* clean bixbyite In$_{2}$O$_{3}$(111) surface, surface In atom (bonded to 5 O, and to N of the adsorbate; 1.2 Å below the adsorbate-free surface's top heavy atom) beside intact adsorbed SiMe3(NMe2), coverage 0.56 per nm²: r2SCAN ΔSCF on r2SCAN+rVV10 geometries (remark: its lab check passed, but had no case like this; its calibration, in a metal, may not carry over) E$_{B}$(In 3d5/2) (adsorbate-free surface E$_{vac}$ = 0, calibrated to one experimental line) 449.51 eV